{"formula": "gaseous RhCp(CO)(thf)", "case": "name: carbonyl(cyclopentadienyl)(tetrahydrofuran)rhodium", "xc": "G0W0@ωB97X-D3(BJ)//ωB97X-D3(BJ)", "remark": "not checked against measurements", "binding energy of occupied level 25 (counted from the highest, with levels of like energy grouped) [eV]": 24.3, "binding energy of occupied level 26 (counted from the highest, with levels of like energy grouped) [eV]": 25.4, "binding energy of occupied level 27 (counted from the highest, with levels of like energy grouped) [eV]": 26.5, "binding energy of occupied level 28 (counted from the highest, with levels of like energy grouped) [eV]": 32.7, "binding energy of occupied level 29 (counted from the highest, with levels of like energy grouped) [eV]": 33.1}
{"formula": "gaseous Ru(cod)(CO)2", "case": "name: dicarbonyl(1,5-cyclooctadiene)ruthenium", "xc": "G0W0@ωB97X-D3(BJ)//ωB97X-D3(BJ)", "remark": "not checked against measurements", "binding energy of occupied level 25 (counted from the highest, with levels of like energy grouped) [eV]": 22.3, "binding energy of occupied level 26 (counted from the highest, with levels of like energy grouped) [eV]": 24.5, "binding energy of occupied level 27 (counted from the highest, with levels of like energy grouped) [eV]": 26.2, "binding energy of occupied level 28 (counted from the highest, with levels of like energy grouped) [eV]": 33.8}
{"formula": "gaseous Co(EtCp)H", "case": "name: (ethylcyclopentadienyl)hydridocobalt", "xc": "G0W0@ωB97X-D3(BJ)//ωB97X-D3(BJ)", "remark": "not checked against measurements", "binding energy of occupied level 25 (counted from the highest, with levels of like energy grouped) [eV]": 14.7, "binding energy of occupied level 26 (counted from the highest, with levels of like energy grouped) [eV]": 15.5, "binding energy of occupied level 27 (counted from the highest, with levels of like energy grouped) [eV]": 16.9, "binding energy of occupied level 28 (counted from the highest, with levels of like energy grouped) [eV]": 17.8, "binding energy of occupied level 29 (counted from the highest, with levels of like energy grouped) [eV]": 18.2, "binding energy of occupied level 30 (counted from the highest, with levels of like energy grouped) [eV]": 20.5}
{"formula": "gaseous MoCl4(PMe3)2", "case": "name: tetrachlorobis(trimethylphosphine)molybdenum", "xc": "G0W0@ωB97X-D3(BJ)//ωB97X-D3(BJ)", "remark": "not checked against measurements", "binding energy of occupied level 25 (counted from the highest, with levels of like energy grouped) [eV]": 24.7, "binding energy of occupied level 26 (counted from the highest, with levels of like energy grouped) [eV]": 24.7}